Computed values

compound, case, functional, remark, valence band maximum with respect to the top-surface vacuum level [eV], conduction band minimum relative to the top vacuum level [eV]
bilayer α-In2Se3 with oppositely polarized layers (tetrahedral sides outward) in AbBcA BaCcB registry, "biaxially strained by -2%, stacking written from the bottom layer up, anion sites capitalized", DFT (LDA), "not checked against measurements; a layer's own planes slip at some shifts, so it may keep its form only by symmetry", -4.968, -4.437
5-layer stack of WSe2 in AbA BcB CbC BaB AcA stacking, "sites labeled bottom to top, uppercase for anions and lowercase for cations", rev-vdW-DF2, not checked against measurements, -5.166, -4.136